Compound & System & Theory & Remark & E$_{seg}$ vs. substitutional solute in bulk Ru (E$_{seg}$ < 0: segregation favored) [eV] \\
\hline
Sn at the (11-21)[1-100] symmetric tilt grain boundary in hcp Ru & substituting on the most compressed Ru site, one solute atom per 0.84 nm² & DFT-r2SCAN & this method missed its lab check & -0.14 \\